Computed values

Q: What does DD-RSH-CAM give for Hf on Ti's site in anatase TiO2 in I41/amd?
A: The shortest Hf–O bond length, q = 0 is 2.03 angstrom and the Hf dopant offset from the lattice site at q = 0 is 0.00 angstrom.